HSE06 run on L21 MnFe2Si, +1.5% uniaxial deformation along [001] finished: computed band gap = 0.00 eV
r2SCAN run on Tl2SnZn2Te4 (space group C2/m) finished: formation enthalpy = -0.38 eV atom⁻¹
PBEsol run on Rh2ZnSi2 (space group P4/mbm) (remark: without LO-TO splitting) finished: maximum zone-center phonon frequency (no LO-TO splitting) = 442 cm^-1
LDA run on intermetallic PdRh2 (space group #139) finished: mean density of states in a window of roughly ±0.2 eV centred on EF = 1.672 states/eV per atom, ⟨vF⟩ = 3.580 10⁵ m/s, Drude ħω_p (rms average over x, y and z) = 7.549 eV, intraband plasma energy for polarisation parallel to the basal plane = 7.689 eV, Drude ħω_p (c-axis component) = 7.260 eV, direction-averaged ρλ = 3.871 10⁻¹⁶ Ω m²
PET-MAD-S 1.6 (machine-learned potential) run on Mo4AlSiN2 (space group #187) finished: lowest Γ-point phonon frequency excluding acoustic modes (imaginary reported as negative) = 67.65 cm^-1
r2SCAN+SOC run on molybdenum tantalum vanadium carbide (Mo2TaVC4) (space group #166) finished: mean density of states in a window of roughly ±0.2 eV centred on EF = 0.528 states/eV per atom
HSE06 run on V3C2Si (space group #194) finished: V/N = 10.2 Å³/atom
PBEsol+U run on CaCdZn3Se5 (space group Imm2) finished: hole effective mass (harmonic mean over directions) = 0.797 m_0
HSE06 run on intermetallic ZrTiZn4 (space group #47) finished: V/N = 16.3 Å³/atom
r2SCAN+D3(BJ) run on zirconium niobium tantalum sulfide (ZrNb2TaS8) (space group #156) finished: formation enthalpy = -1.35 eV atom⁻¹
PET-OMat-S (machine-learned potential) run on zirconium niobium carbide (ZrNb3C3) (space group #160), at 3 GPa finished: lowest Γ-point phonon frequency excluding acoustic modes (imaginary reported as negative) = 86.72 cm^-1
LDA run on tantalum niobium carbide (Ta4Nb2C3) (space group #156) finished: computed band gap = 0.00 eV
MGGAC run on cobalt silicide (Co3Si) (space group #221) finished: mean density of states in a window of roughly ±0.2 eV centred on EF = 1.138 states/eV per atom, ⟨vF⟩ = 2.843 10⁵ m/s, spin polarisation near the Fermi level = -67.15 %, largest single-site spin moment (m_max) = 1.702 Bohr magnetons
HISS run on intermetallic HfNi3 (space group #221) finished: ν_VRH = 0.294, longitudinal sound speed in the polycrystalline material = 5.302 km s⁻¹, isotropic aggregate VS = 2.865 km s⁻¹, Debye characteristic temperature from elastic data = 410.4 K
LDA run on LuScSi2O7 (space group #5) (remark: doubtful) finished: CBM effective mass = 1.89 m_0
PBEsol run on Zn2GaPN4 (space group #82), under biaxial strain of +1% in the (001) plane finished: V/N = 10.6 Å³/atom
LDA run on wurtzite MgTe (space group P63mc), +3% biaxial strain in the (0001) plane finished: E(ε) − E(0) = 11.11 meV/atom, mean biaxial stress (tension positive) = 1.746 GPa
EV93 run on barium iron rhodium phosphide (BaFeRhP2) (space group #119) finished: mean density of states in a window of roughly ±0.2 eV centred on EF = 0.370 states/eV per atom
r2SCAN run on In3GaN2SbP (space group Cm) finished: average distance from the Ga site to its first coordination shell = 1.952 Å
HSE06+D3 run on Sc2Br4ICl (space group #8) finished: ρ = 3.631 g/cm3, mean distance to the closest neighbouring atom = 2.622 Å, unit cell dimension a = 6.764 Å, b = 11.73 Å, lattice constant c = 7.019 Å, conventional unit cell angle β = 110.0 deg
r2SCAN+D3(BJ)-ATM run on Sc3Al3N2O6 (space group #12) finished: average high-frequency dielectric constant = 4.318, mean long-wavelength refractive index = 2.078
HISS run on lead iridium rhodium nitride (Pb2IrRhN2) (space group #47) finished: V/N = 18.6 Å³/atom
PBEsol run on intermetallic Cu3Co (space group #166) finished: mean density of states in a window of roughly ±0.2 eV centred on EF = 0.774 states/eV per atom, ⟨vF⟩ = 3.404 10⁵ m/s, spin polarisation near the Fermi level = -53.54 %, elastic stiffness coefficient c11 = 304.6 GPa, elastic stiffness coefficient c12 = 136.8 GPa, elastic stiffness coefficient c13 = 90.25 GPa
LDA run on LiCa2PSe (space group P4/mmm) finished: V/N = 24.5 Å³/atom